Calculated properties

According to DFT (r2SCAN), Sc6Zn5Sn (Cmmm) has an imaginary part of the interband dielectric function at 3 eV of 13 and an imaginary part of the interband dielectric function at 5 eV of 7.9. According to DFT (r2SCAN), Tb3Au5Zn (Cmcm) has a density of states at the Fermi level with spin-orbit coupling of 0.56 per eV per atom. According to DFT (r2SCAN), Hf4Cu2S (C2/m) has a plasma frequency ω_p of 3.28 eV, a Fermi-surface rms average of v_F of 3.41 ×10⁵ m/s, an electrical resistivity times electron MFP of 16.4 ×10⁻¹⁶ Ω m², a smallest principal plasma frequency of 2.56 eV, a max. plasma freq. of 4.20 eV and a ρ_0λ along the best axis of 9.99 ×10⁻¹⁶ Ω m². At the hybrid DFT (HSE06) level, KMoP2O7 (P21/c) shows a calculated minimum vertical gap between the valence and conduction bands of 4.14 eV. According to DFT (r2SCAN), La2TiN3 (C2/c) has a first-neighbor distance r(Ti–N) of 1.90 Å and a first-neighbor distance r(La–N) of 2.56 Å. According to r2SCAN+U shifted to the HSE06 gap, K4U3Si4O17 (C2/m) has an index of refraction along b at a wavelength of 589 nm of 1.67, a refractive index at 589 nm normal to the bc plane of 1.71 and an index of refraction for c-polarized light (589 nm) of 1.85. At the DFT (r2SCAN) level, Sr2NiIrIn4 (Amm2) shows a shear modulus of 29.9 GPa, a Young modulus of 76.1 GPa, a Poisson's ratio σ of 0.27, a calculated density of 7.70 g/cm^3, a bulk modulus of 52.6 GPa and a universal anisotropy of 0.89. At the DFT (r2SCAN) level, strontium aluminum tantalate (Sr2AlTaO6) (P4/mmm) shows an occupation n_3p per Al atom of 0.7, an aluminum 3p band centre (filled states only, valence band top at zero) of -3.94 eV, an occupation n_5d per Ta atom of 2.4, a tantalum 5d band centre (filled states only, valence band top at zero) of -5.10 eV, an occupation n_2p per O atom of 5.1 and an oxygen 2p band centre (filled states only, valence band top at zero) of -2.96 eV. At the r2SCAN+U level, yttrium chromite (YCrO3) (C2/c) shows an average Bader charge of Y of 2.23 e, an average Bader charge of Cr of 1.86 e and an average Bader charge of O of -1.36 e. At the r2SCAN+rVV10 level, TlLaSnCl6 (P-31c) shows a volume per atom of 33.5 Å^3/atom. According to DFT (r2SCAN), Ca4InSnN2 (Amm2) has an occupation n_5s per In atom of 1.4, a centre of gravity of the occupied In 5s states with respect to the Fermi energy of -5.26 eV, an occupation n_5p per In atom of 2.3, a centre of gravity of the occupied In 5p states with respect to the Fermi energy of -2.15 eV, an occupation n_5s per Sn atom of 1.6 and a centre of gravity of the occupied Sn 5s states with respect to the Fermi energy of -7.15 eV. According to DFT (r2SCAN), HfRhIrAl (I-4m2) has a plasma frequency ω_p of 4.95 eV, a Fermi-surface rms average of v_F of 8.31 ×10⁵ m/s, an electrical resistivity times electron MFP of 16.8 ×10⁻¹⁶ Ω m², a smallest principal plasma frequency of 1.21 eV, a max. plasma freq. of 8.41 eV and a ρ_0λ along the best axis of 5.90 ×10⁻¹⁶ Ω m². According to DFT (r2SCAN), Ru2TiIn (P4/mmm) has a g(E_F) of 0.76 per eV per atom. At the DFT (r2SCAN) level, Ca2Pd2Ga (Immm) (remark: metallic, and in good metals electrons carry most of the heat) shows a K/G of 2.32, a P-wave velocity V_P of 4.38 km/s, a transverse wave speed c_T of 2.29 km/s, an average acoustic velocity of 2.56 km/s, a Debye temperature of 274 K and a glass limit of κ_lat of 0.64 W m⁻¹ K⁻¹. At the r2SCAN+U level, ZnMnO3 (Pnma) shows a calculated minimum vertical gap between the valence and conduction bands of 1.87 eV. According to DFT (r2SCAN), Hf4CN2 (C2/m) has a CIELAB lightness L* of 73, a CIELAB a* of 0.00, a CIELAB b* (+ yellow, − blue) of 8 and a CIE 1976 a,b chroma of 8.